| formula | symmetry | system | functional | remark | result |
|---|---|---|---|---|---|
| LiCa2Pd3 | R-3m | (0001) surface | r²SCAN | - | vacuum work function 2.7 eV |
| K6AlVO6 | Cm | temperature: 300 | Boltzmann equation in PET-OMat, on a structure that the potential relaxed and DFT didn't | - | average phonon linewidth-to-frequency ratio at 300 K from the Boltzmann transport equation with a machine-learned interatomic potential 8.90 % |
| Mo3N2 | R-3m | - | vdW-DF-cx | - | ΔE_f -0.5 eV/atom |
| LaFe6Ni2TlSb24(10-11) surface | R-3 | NM calculation | r²SCAN | may be polar | specific surface energy 0.8 J/m2 |
| Be3PoTe2 | Cmc21 | - | r2SCAN+rVV10 | - | κ_ph,a (300 K, r2SCAN BTE) 24.94 W m-1 K-1; κ_ph(300 K) parallel to b from the Peierls–Boltzmann equation at the r²SCAN level 26.24 W m-1 K-1; κ_L along c at 300 K (r2SCAN-BTE) 30.52 W m-1 K-1; phonon mean-free-path at a normalised accumulated thermal conductivity of 0.5 at 300 K (Peierls–Boltzmann equation, r²SCAN) 142.7 nm; lattice contribution to the thermal conductivity at 300 K (directional average, single isotope per element, r2SCAN + BTE) 35.24 W m-1 K-1; proportion of heat-carrying phonon scattering due to four-phonon interactions in an r2SCAN BTE calculation at 300 K 7.2 % |
| Sr2ZnSbO6 | Fm-3m | - | r²SCAN | - | largest atomic magnetic moment 0.15 Bohr magnetons; magnetic polarization J 0.09 T; absolute spin polarisation at the Fermi level 84 %; magnetic energy difference ΔE = E_other − E_FM (lowest-energy other order) 29 meV per magnetic atom |
| Y2Rh | Fm-3m | - | r²SCAN | - | average volume per atom 26 A^3/atom |
| Zn3Si2O7 | P21 | - | r²SCAN | - | ΔE_f -2.3 eV/atom |
| ordered Mg0.75Cd0.25Sb2 | C222 | temperature: 600, bands: hse06, carriers: electrons, doping: 19 | strained cells' stresses (r2SCAN+rVV10) | - | longitudinal modulus used as AMSET input 54 GPa |
| Hf2CdN | P63/mmc | - | r²SCAN | - | average volume per atom 17 A^3/atom |
| Na4F | R-3m | spin-orbit: if heavy | phonons alone in r2SCAN, at 300 K | - | r2SCAN electron-phonon resistivity at 300 K, SOC-corrected where applicable 4.69 μΩ·cm; r2SCAN electron mean free path at 300 K, including any spin-orbit correction 41.1 nm |
| SrHfSe3 | P63/mmc | - | r2SCAN+rVV10 | - | crystal density 6.17 g/cm^3; energy relative to competing phases 176 meV/atom; E_coh per atom 5.05 eV/atom; D(E_F) 0.03 per eV per atom |
| SiTe2O8 | P2/c | - | HSE | - | calculated min. direct gap 3.24 eV; calculated SOC-corrected band gap 3.25 eV; crystal density 4.81 g/cm^3; energy relative to competing phases 31 meV/atom |
| HfZrCo2Sb2(113) surface | P-4m2 | NM calculation | r²SCAN | - | specific surface energy 2.0 J/m2 |
| LuTaC2(10-14) surface | R-3m | - | r²SCAN | - | vacuum work function 3.9 eV |
| ordered IrSn1.75Ge0.25 | P-43m | - | r²SCAN | - | ΔE_f -0.3 eV/atom |
| PbCuGe2O6 | P21/c | - | r2SCAN+U | - | total magnetic moment per atom 0.0 μB/atom |
| Be7SnTe8 | P3m1 | - | HSE | - | calculated min. direct gap 2.51 eV |
| Li3Ag2Zn4 | P-3m1 | - | r²SCAN | - | ΔE_f -0.2 eV/atom |
| Cd2AsI | I-42d | - | G₀W₀@r2SCAN (with r2SCAN's spin-orbit coupling added) | - | smallest direct bandgap in single-shot GW (G₀W₀) with spin–orbit effects 1.51 eV; calculated E_g,dir − E_g (G0W0+SOC) 0.00 eV |
| Fe3Rh(111) surface | Fm-3m | - | r²SCAN | - | specific surface energy 2.6 J/m2 |
| Zr4Ni4GaGe2As | R3m | - | r²SCAN | - | total magnetic moment per atom 0.0 μB/atom |
| YAl3(BO3)3(OH)3 | R3 | start: r²SCAN | G₀W₀@r2SCAN | - | minimum direct band gap E_g (G0W0 on r2SCAN) 9.34 eV; minimum direct gap minus fundamental gap from G0W0 on top of r2SCAN 0.02 eV |
| lithium oxide | P42/mnm | - | DD-r2SCANH | - | DD-r2SCANH minimum direct gap minus fundamental gap 0.00 eV |
| lanthanum titanium oxynitride(100) surface | Ima2 | - | r²SCAN | may be polar | specific surface energy 2.9 J/m2 |
| RaTiO3 | P4mm | - | DD-RSH-CAM with spin-orbit coupling | - | calculated difference between the lowest direct and fundamental band gaps (E_dir − E_g) in DD-RSH-CAM 0.41 eV |
| Cd2NiO4 | C2/m | - | r2SCAN+U | - | calculated min. direct gap 0.39 eV |
| thallium tetrafluoroborate | Pnma | - | HSE | - | calculated min. direct gap 6.85 eV; calculated SOC-corrected band gap 6.49 eV |
| SrO2 | I4/mmm | - | HSE | - | calculated min. direct gap 4.67 eV |
| Nb6PtAl(201) surface | Pm-3 | - | r²SCAN | - | vacuum work function 4.1 eV |
| Ba2Pt2Au | Cmce | - | r²SCAN | - | total magnetic moment per atom 0.0 μB/atom |
| Cs3CdBiTe | Pmc21 | - | r²SCAN | - | average volume per atom 48 A^3/atom |